Q: What does evGW0@r²SCAN give for BaLa2O4 (barium lanthanum oxide) (space group No. 63)?
A: The calculated bandgap is 4.1 eV.

Task: estimate the evGW@r²SCAN result for spinel cadmium aluminate (at 4 GPa).
Answer: calculated bandgap 5.8 eV